First-principles data

Task: estimate the r²SCAN+rVV10 result for YAl4N5 (space group #139).
Answer: direction-averaged hole mass m_h (harmonic mean) 0.325 mₑ

Task: estimate the revPBE result for CoPtAgAl (space group #216) (on the lattice of RuPtAgAl).
Answer: DOS near E_F (about ±0.2 eV) 0.984 states/eV per atom, average Fermi velocity 3.425 10⁵ m/s, spin polarisation near the Fermi level -61.10 % and largest local magnetic moment (spin contribution) 1.522 μB

Task: estimate the LAK result for Ti3VB4 (space group Pm).
Answer: DOS near E_F (about ±0.2 eV) 0.439 states/eV per atom

Q: What does PBE give for CuTaO3 (space group #63)?
A: The electron effective mass is 1.14 mₑ.